{"formula": "monoclinic HfO2", "sg": "#14", "case": "Rh-for-Hf substitution (RhHf), spin state with total moment 1 μB for defect charge -2 and 0 μB for defect charge -3, metastable form of the defect at charge -3", "xc": "HISS", "remark": "a lower electronic state was found; one vibration describes it poorly; such barriers missed their lab check, and real ones can be far lower", "classical electron-capture energy barrier from the crossing of the configuration-coordinate curves, initial charge -2 [eV]": 0.23, "activation barrier for capture of an electron at charge -2, Marcus model [eV]": 0.16}